Simulation summary

formula	symmetry	case	method	remark	result
As4S3Se3	-	neutral As-on-S antisite (site 2 of 3) in a sheet, 30-atom cell, from the pure elements	PBE	-	defect formation energy 1.12 eV
NaMgVO₄	Cmcm, No. 63	neutral v(V) center, 28-atom supercell	PBEsol	doubtful: the cell, or its vacuum, may be too small for this result	net spin moment of the cell 1 μB; largest spin moment on one atom 0.304 μB
(112̄0) MgZnO₂ surface	P3m1, No. 156	9.8 Å thin film	PBEsol	-	ionization potential 5.76 eV
In₂SeS	P6₃mc, No. 186	nanosheet, 1-layer	PBE+D3(BJ)	doubtful	ionization potential 6.09 eV
Ag₂GaAlS₄	I4̄, No. 82	-	PBEsol0	-	theoretical widest gap near the Fermi level 3.307 eV; theoretical gap between filled and empty levels 3.307 eV
BaSnPCl	R3m, No. 160	nanosheet, 2-layer slab	rev-vdW-DF2	-	cleavage energy 0.34 J/m²
KLaZrSnO₆	I4/mmm, No. 139	-	PBE0+D3(BJ)-ATM	-	theoretical band gap 6.27 eV
ZrHfTi2O8	Pm	-	PBE	-	energy of mixing from ZrTi3O8 and ZrHf3O8 in the Pm structure 5.494 meV/atom
(010) Nb₂Cr₂CN surface	P2₁/m, No. 11	9.1 Å thin film	HSE06	doubtful	theoretical band gap 0.00 eV
In₂AlN₂As	Cm, No. 8	-	SevenNet-0+D3(BJ) (machine-learned potential)	-	shear modulus (Hill average) 23.42 GPa; Young's modulus (Hill average) 64.34 GPa; highest zone-centre vibration of the computed cell 581.9 cm⁻¹; Poisson's ratio (Hill average) 0.374; Vickers hardness (empirical estimate) 3.536 GPa; longitudinal speed of sound in a polycrystal 4.531 km/s
C54 TiSi₂	Fddd, No. 70	-	MS2	-	density of states within about 0.4 eV of the Fermi level 0.340 states/eV per atom
(010) Mg₄ZnO₅ surface	Immm, No. 71	8.4 Å thin film	rigid-ion Morse (force field)	-	surface energy 1.09 J/m²